[RPBE-D3//r²SCAN+rVV10] GeH4 adsorbed on fluorinated bixbyite In2O3(111), with 3.4 bridging F per nm², coverage 0.56 per nm², reacted: split into GeH3 (on O) and H (on O), 1 Ge-H bond opened (remark: not checked against measurements; electrons probably enter the slab's conduction band, so it's sensitive to the cell and method; other products may be lower): energy change on reactive adsorption of the gas-phase molecule (negative if exothermic) = -0.86 eV
[ωB97M-V//r²SCAN+rVV10] GaN(0001) with OH on three of every four top Ga atoms and H2O on the fourth, with adsorbed SiH2I2, coverage 0.95 per nm², reacted: split into SiOH3I (with OH from the surface, unbound) and I (on Ga), 1 I-Si bond opened (remark: not checked against measurements; the slab has an unscreened polarization field; the surface is metastable, as it has a lower form; other products may be lower): energy change on reactive adsorption of the gas-phase molecule (negative if exothermic) = -1.71 eV
[r²SCAN+rVV10] F2 adsorbed at the bare (001) face of monoclinic HfO2, coverage 0.95 per nm², reacted: split into 2 × F (on Hf), 1 F-F bond opened (remark: not checked against measurements; the surface is metastable, as it has a lower form): energy change on reactive adsorption of the gas-phase molecule (negative if exothermic) = -6.70 eV
[HSE06-D3//r²SCAN+rVV10] MoCl5 adsorbed on amorphous Al2O3 with 7.2 F per nm², coverage 0.90 per nm², reacted: split into MoCl4 (on Al and O) and Cl (on Al), 1 Mo-Cl bond opened (remark: not checked against measurements; one small patch, and a learned potential made the glass; the surface is metastable, as it has a lower form; other products may be lower): energy change on reactive adsorption of the gas-phase molecule (negative if exothermic) = -1.92 eV
[RPBE-D3//r²SCAN+rVV10] GaMe3 adsorbed on bare β-Si3N4(10-10), coverage 0.76 per nm², reacted: split into GaCH3 (on N) and 2 × CH3 (on Si), 2 Ga-C bonds opened (remark: not checked against measurements; other products may be lower): energy change on reactive adsorption of the gas-phase molecule (negative if exothermic) = -6.70 eV
[rev-vdW-DF2//r²SCAN+rVV10] ZrCl4 adsorbed on fluorinated wurtzite ZnO(0001), with 5.6 bridging F per nm², coverage 0.92 per nm², reacted: split into ZrFCl3 (with F from the surface, on F and Zn) and Cl (on Zn), 1 Zr-Cl bond opened (remark: not checked against measurements; the slab has an unscreened polarization field; other products may be lower): energy change on reactive adsorption of the gas-phase molecule (negative if exothermic) = -2.59 eV
[rev-vdW-DF2//r²SCAN+rVV10] SiH3(NMe2) adsorbed on bare Si(111), with adatoms and rest atoms (2×2), coverage 0.65 per nm², reacted: split into SiH3 (on Si) and C2H6N (on Si), 1 Si-N bond opened (remark: the same calculation in r2SCAN+rVV10 missed its lab check; other products may be lower): energy change on reactive adsorption of the gas-phase molecule (negative if exothermic) = -1.97 eV